Calculated properties

At the HSE06 level, Va_N–Si_B in c-BN (charge -1, spin 1/2, about C1 symmetry, nucleus: B with 3 N at 1.54 to 1.61 Å and 1 Si at 2.02 Å, 2.7 Å from the atom with the most spin) (remark: in a test radical the isotropic part was over 25% off the all-electron value) shows a principal ¹¹B hyperfine value (smallest in size) of 46.7 MHz, a principal ¹¹B hyperfine value (middle in size) of 47.8 MHz, a principal ¹¹B hyperfine value (largest in size) of 70.2 MHz and a core-polarization part of the isotropic ¹¹B hyperfine coupling of -7.08 MHz.